rev-vdW-DF2 gives RuCl₄(ads) → RuCl₃(ads) + Cl(ads) on RuAl(100) (Al termination, Al precoverage 14.9 nm⁻²) (in-plane cell area 1.07 nm²) (remark: this method missed its lab check on clean surfaces' barriers; an adsorbed state may be short-lived; the saddle has no imaginary mode on a rigid slab; the layer is metastable; the saddle is mainly another motion than the bond's breaking) an intrinsic activation energy of the surface step, from the adsorbed reactant of 0.10 eV.

r2SCAN+rVV10//rev-vdW-DF2 predicts that the dissociation of adsorbed CH$_3$CHCH into adsorbed CH$_2$CHCH and H on Ni/Si-terminated NiSi(010) (b < a < c setting) (remark: the same calculation in rev-vdW-DF2 missed its lab check) has an intrinsic activation energy of the surface step, from the adsorbed reactant of 0.87 eV.

rev-vdW-DF2 predicts that the reaction Ru(C6H6)(chd)* → Ru(chd)* + C6H6* on Ru(10-15) precovered with 1.2 chd per nm² (1.69 nm² cell, chd: 1,3-cyclohexadiene) (remark: this method missed its lab check on clean surfaces' barriers; an adsorbate's ring lies on the surface, and has nearly left its metal; DFT didn't follow the whole path) has an intrinsic activation energy of the surface step, from the adsorbed reactant of 0.21 eV.

rev-vdW-DF2 predicts that the elementary step CH$_2$C* → CHC* + H* on the Al/Cu-terminated η2-CuAl(001) surface, with cell axes ordered b < c < a (remark: this method missed its lab check) has an intrinsic activation energy of the surface step, from the adsorbed reactant of 1.07 eV.

r2SCAN+rVV10//rev-vdW-DF2 predicts that the surface reaction MoO$_2$I$_2$_ads → MoOI$_2$_ads + O_ads on Mo(321) with 5.4 × 10¹⁴ cm⁻² of preadsorbed Al (supercell area of 1.11 nm²) (remark: the same calculation in rev-vdW-DF2 missed its lab check on clean surfaces' barriers; it may split as it lands) has an intrinsic activation energy of the surface step, from the adsorbed reactant of 0.34 eV.

optB88-vdW//rev-vdW-DF2 predicts that the surface reaction Si$_2$H$_6$_ads → SiH$_3$SiH$_2$_ads + H_ads on Rh(211) with 5.6 × 10¹⁴ cm⁻² of preadsorbed Cl (supercell area of 1.07 nm²) (remark: the same calculation in rev-vdW-DF2 missed its lab check on clean surfaces' barriers; an adsorbed state may be short-lived; only a state on top of the layer, and a chemisorbed one may have been missed; it may split as it lands; the saddle has no imaginary mode on a rigid slab; the saddle is mainly another motion than the bond's breaking) has an intrinsic activation energy of the surface step, from the adsorbed reactant of 0.08 eV.

rev-vdW-DF2 gives the reaction MoO2Cl2* → MoOCl2* + O* on Si-terminated Mo3Si(110) precovered with 5.9 I per nm² (1.35 nm² cell) (remark: this method missed its lab check on clean surfaces' barriers; the barrier may be far too high, as the path may not begin at the reactant's lowest pose; the saddle has no imaginary mode on a rigid slab; the layer rearranges into a higher form than its reference, and a lower one may exist) an intrinsic activation energy of the surface step, from the adsorbed reactant of 0.62 eV and an E$_{TS}$ − E(gas-phase reactant) of -0.03 eV.

rev-vdW-DF2 gives the reaction HF* → F* + H* on Pt(111) (remark: this method missed its lab check) an intrinsic activation energy of the surface step, from the adsorbed reactant of 0.75 eV and an E$_{TS}$ − E(gas-phase reactant) of 0.58 eV.

RPBE//rev-vdW-DF2 gives the dissociation of adsorbed Al(N(CH$_3$)$_2$)3Cl into adsorbed Al(N(CH$_3$)$_2$)3 and Cl on Al-terminated Ni$_2$Al$_3$(10$\bar{1}$1) an intrinsic activation energy of the surface step, from the adsorbed reactant of 0.58 eV.

r2SCAN+rVV10//rev-vdW-DF2 gives the reaction Ti(CH3)2* → Ti(CH2)(CH3)* + H* on Si/Ti-terminated Ti5Si3(0001) (remark: the same calculation in rev-vdW-DF2 missed its lab check; run without spin, with rev-vdW-DF2's change with spin added; the program warned about an electronic state) an intrinsic activation energy of the surface step, from the adsorbed reactant of 0.73 eV.

optB88-vdW//rev-vdW-DF2 predicts that SiH$_2$I$_2$* → SiHI$_2$* + H* on Si-terminated PtSi(011) (b < a < c) with 15.8 Si nm⁻² preadsorbed (supercell area of 1.58 nm²) (remark: the same calculation in rev-vdW-DF2 missed its lab check on clean surfaces' barriers; the search may have missed a lower arrangement of the layer) has an intrinsic activation energy of the surface step, from the adsorbed reactant of 0.54 eV and an E$_{TS}$ − E(gas-phase reactant) of -0.19 eV.

optB88-vdW//rev-vdW-DF2 gives scission of surface-bound CHC(O)CCHCO into surface-bound CHCC(CH)O and CO on Ir(100) (remark: the same calculation in rev-vdW-DF2 missed its lab check) an intrinsic activation energy of the surface step, from the adsorbed reactant of 0.26 eV.